Crystal; Symmetry; Case; Method; Energy difference ΔE with respect to the unstrained lattice [meV per atom]; Mean in-plane stress (negative in compression) [GPa]
Mg3ZnO4; C2/m; +1.5% biaxial strain in the (001) plane; PET-OMat-S (machine-learned potential); 3.825; 4.049
HfSnS4; P2/m, monoclinic; +1.5% biaxial strain in the (100) plane; SevenNet-l3i5+D3(BJ) (machine-learned potential); 4.282; 2.018